First-principles data

ordered Si0.5Sn0.5 (space group Iba2) was studied in DFT-r2SCAN, where its theoretical density equals 4.944 g/cm^3, its average distance from each atom to its closest neighbor equals 2.485 Å, its a-axis length equals 7.325 Å, its b-axis lattice constant equals 7.332 Å, its lattice parameter c equals 7.343 Å and its average of the 4 shortest interatomic distances from the Sn site equals 2.688 Å.
Li4PH (space group I41/a) was studied in DFT-PBEsol, where its theoretical density equals 1.183 g/cm^3, its average distance from each atom to its closest neighbor equals 1.974 Å, its a-axis length equals 5.274 Å, its lattice parameter c equals 12.06 Å and its average of the 8 shortest interatomic distances from the P site equals 2.465 Å.
InYAl2N4 (space group Cm) was studied in DFT-PBEsol, where its theoretical density equals 4.853 g/cm^3, its average distance from each atom to its closest neighbor equals 1.962 Å, its a-axis length equals 12.48 Å, its b-axis lattice constant equals 3.366 Å, its lattice parameter c equals 5.749 Å and its conventional unit-cell parameter β equals 117.3 deg.
Within DFT-PBE, CsCl-type PtAl (-1.5% biaxial strain in the (001) plane) is found to have a theoretical density of 12.51 g/cm^3, an average distance from each atom to its closest neighbor of 2.677 Å, a distance from platinum to the closest atom in its first coordination shell of 2.677 Å, a distance from Pt to its farthest first-shell neighbor of 2.677 Å and an out-of-plane strain normal to (001) of 3.052 %. Experimentally, unstrained PtAl (P213) has a density of 12.8 g/cm³ (X-ray).
Within DFT-r2SCAN, L12 AuCu3 (space group Pm-3m) (-0.8% biaxial strain in the (001) plane) is found to have a theoretical density of 12.39 g/cm^3, an average distance from each atom to its closest neighbor of 2.622 Å, a distance from gold to the closest atom in its first coordination shell of 2.622 Å, a distance from Au to its farthest first-shell neighbor of 2.647 Å and an out-of-plane strain normal to (001) of 1.119 %.
ZrTa2TiSi4 (space group Pmm2) was studied in DFT (LDA), where its theoretical density equals 8.235 g/cm^3, its average distance from each atom to its closest neighbor equals 2.598 Å, its a-axis length equals 3.585 Å, its b-axis lattice constant equals 7.553 Å, its lattice parameter c equals 4.567 Å and its average of the 6 shortest interatomic distances from the Ta site equals 2.680 Å.
Within DFT-PBE, wurtzite MgTe is found to have a theoretical density of 3.659 g/cm^3, an average distance from each atom to its closest neighbor of 2.817 Å, an a-axis length of 4.607 Å, a lattice parameter c of 7.499 Å and an average of the 4 shortest interatomic distances from the Mg site of 2.818 Å. Experiment gives it a density of 3.85 g/cm³ (wurtzite) and a = 4.53, c = 7.34 Å (wurtzite).
Within DFT-PBE, MgSnN2 (space group P-4m2) is found to have a theoretical density of 4.978 g/cm^3, an average distance from each atom to its closest neighbor of 2.099 Å, an a-axis length of 3.409 Å, a lattice parameter c of 4.909 Å and an average of the 4 shortest interatomic distances from the Mg site of 2.098 Å.